Simulation summary

Compound  Symmetry  System  Theory  Result
Hf3ZrS5Se3  Cm  +1% biaxial strain in the (100) plane, other dimensions held  PET-OMat-S+D3(BJ) (machine-learned potential)  energy difference ΔE with respect to the unstrained lattice 2.173 meV/atom; average in-plane stress (tensile positive) 1.531 GPa
In2GaPAs2  Cm  -1% uniaxial strain along [001]  MACE-MPA-0 (machine-learned potential)  energy difference ΔE with respect to the unstrained lattice 0.609 meV/atom; uniaxial stress (+ tensile, − compressive) -0.737 GPa
Cu2YLaSb4  P4mm  biaxially strained by -2.4% in the (110) plane  SevenNet-l3i5 (machine-learned potential)  energy difference ΔE with respect to the unstrained lattice 8.615 meV/atom; average in-plane stress (tensile positive) -2.486 GPa
PtZrS2Se2  C2/m  biaxially strained by +1% in the (100) plane  CHGNet 0.3.0+D3(BJ) (machine-learned potential)  energy difference ΔE with respect to the unstrained lattice 0.738 meV/atom; average in-plane stress (tensile positive) 0.444 GPa
gallium monotelluride (GaTe)  -  sheet, uniaxially strained by +0.75% along a shortest lattice vector  SevenNet-0 (machine-learned potential)  energy difference ΔE with respect to the unstrained lattice 0.311 meV/atom; in-plane uniaxial stress (+ tensile, − compressive) 0.353 N/m
Pb2SiGeN4  P3m1  +1% biaxial strain in the (0001) plane  PBE+D3(BJ)  energy difference ΔE with respect to the unstrained lattice 2.863 meV/atom; average in-plane stress (tensile positive) 2.853 GPa
TiZrSiGe  Pmm2  ε_[100] = -3%, uniaxial  PET-OMat-S (machine-learned potential)  energy difference ΔE with respect to the unstrained lattice 1.306 meV/atom; uniaxial stress (+ tensile, − compressive) -2.044 GPa
NaHSO4  P21/c  +1.2% shear strain between [100] and [010]  DFT-r2SCAN  energy difference ΔE with respect to the unstrained lattice 0.134 meV/atom; shear stress 0.302 GPa
ReMoO5  Cc  +2% biaxial strain in the (100) plane, other dimensions held  MACE-MPA-0 (machine-learned potential)  energy difference ΔE with respect to the unstrained lattice 7.889 meV/atom; average in-plane stress (tensile positive) 4.870 GPa
NiCoTiSi6  I4mm  ε_[100] = +1.5%, uniaxial  DFT-PBE  energy difference ΔE with respect to the unstrained lattice 1.232 meV/atom; uniaxial stress (+ tensile, − compressive) 2.061 GPa
SnMo3S5Se3  P3m1  ε_[11-20] = -3%, uniaxial  PBE+D3(BJ)  energy difference ΔE with respect to the unstrained lattice 10.36 meV/atom; uniaxial stress (+ tensile, − compressive) -5.805 GPa
zinc-blende InP  F-43m  +2% biaxial strain in the (001) plane  Vashishta (force field)  energy difference ΔE with respect to the unstrained lattice 5.756 meV/atom; average in-plane stress (tensile positive) 1.790 GPa
SnZn2GeO6  R3  biaxially strained by +0.8% in the (0001) plane  DFT-PBEsol  energy difference ΔE with respect to the unstrained lattice 1.500 meV/atom; average in-plane stress (tensile positive) 3.114 GPa
scandium orthoaluminate (ScAlO3)  R3c  biaxially strained by +0.8% in the (0001) plane  DFT-PBEsol  energy difference ΔE with respect to the unstrained lattice 1.774 meV/atom; average in-plane stress (tensile positive) 3.763 GPa
HfZrO4  Pc  +0.5% biaxial strain in the (010) plane  SevenNet-l3i5 (machine-learned potential)  energy difference ΔE with respect to the unstrained lattice 0.458 meV/atom; average in-plane stress (tensile positive) 1.236 GPa
AlGaInP3  P3m1  -2.25% [1-100] uniaxial strain, lateral dimensions fixed  PET-OMAD-S (machine-learned potential)  energy difference ΔE with respect to the unstrained lattice 4.617 meV/atom; uniaxial stress (+ tensile, − compressive) -3.022 GPa